Simulation summary

| crystal | case | functional | magnetic moment enclosed by the atom-centred spheres of the CuBr at a simulation time of 160.56 fs [μB] | magnetic moment enclosed by the atom-centred spheres of the CuBr at a simulation time of 195.42 fs [μB] | magnetic moment enclosed by the atom-centred spheres of the CuBr at a simulation time of 228.86 fs [μB] | magnetic moment enclosed by the atom-centred spheres of the CuBr at a simulation time of 269.75 fs [μB] | magnetic moment enclosed by the atom-centred spheres of the CuBr at a simulation time of 311.6 fs [μB] | magnetic moment enclosed by the atom-centred spheres of the CuBr at a simulation time of 371.39 fs [μB] |
|---|---|---|---|---|---|---|---|---|
| initially bare Cu(111), then modified (added Br: 6.1 per nm²) | recoil ejection of CuBr from the surface, kick along the outward normal to the group CuBr as a whole with ligands that it shared with its neighbours, which has 9 Cu-Cu and 2 Br-Cu bonds to the surface and whose Cu lies 2.03 Å below the highest atom, 0.66 nm² cell at 0 K, one trajectory after a recoil of 6.232 eV | r2SCAN molecular dynamics | 0.00 | 0.00 | 0.00 | 0.00 | 0.00 | 0.00 |